Calculated properties

When the (110) surface of YScRuAg in P4mm (11.7 Å film) is calculated with HSE12s+SOC, the electronic density of states near the Fermi level (within about 0.2 eV) is 0.603 states/eV per atom.